{"compound": "Mn-Cu-Zn-Ga compound MnCuZnGa", "space_group": "F-43m", "method": "r²SCAN", "real relative permittivity (n² − k²) at 633 nm": 0.09, "ε2 at 633 nm": 15}